- CGe3Si6 (space group R3m), (11-20) slab, 5.6 Å film: DFT (PBEsol) (remark: doubtful: the cells may differ in a second way, such as a distortion that only some of them made, so their differences needn't come from the stated change) work function Φ 4.85 eV
- BiSbGeO5 (space group Cm): MACE-MPA-0+D3(BJ) (machine-learned potential) bulk modulus B0 61 GPa
- PPd6Sn2 (space group P31m), neutral C in an interstitial position, 27-atom cell: HSE06 hybrid DFT density of states within about 0.4 eV of the Fermi energy 0.274 states/eV per atom
- Ni2SnY2, (100) slab, about 7 Å thick (on the ordered crystal's own axes), with Ir for the outermost Ni: BEEF-vdW work function Φ 3.34 eV
- Co2NiPd (space group P-6m2), (11-20) slab, 6.4 Å film: DFT (PBEsol) surface formation energy 2.34 J m-2
- B4AsP3 (space group P-43m): DFT (PBEsol) bulk modulus B0 162 GPa
- AuBi4Pd2 (space group R-3m), (10-11) slab, 7.8 Å film: r2SCAN meta-GGA computed VBM–CBM gap 0.00 eV
- Hf2Te3 (space group R-3), neutral Hf vacancy (7-fold site), 30-atom cell: r2SCAN meta-GGA average outward relaxation of the first-neighbor shell around the defect -0.053 angstrom, max. displacement of host atoms 0.097 angstrom
- Mg4S3Te (space group P-4m2): PET-MAD-S 1.6+D3(BJ) (machine-learned potential) volume per atom 24.7 Å³ per atom
- AsO2, P atom occupying an O lattice site (site 1 of 3) in a sheet, 1 in 16: DFT-LDA (remark: doubtful) ionisation energy 7.32 eV
- ordered Mg2.5Zn0.5Ag2 (space group P4/mmm): r2SCAN+rVV10 E_f -0.17 eV per atom
- 1T-HfTe2, Ir atom occupying a Hf lattice site, 1 in 9: HSE06 hybrid DFT density of states within about 0.4 eV of the Fermi energy 0.162 states/eV per atom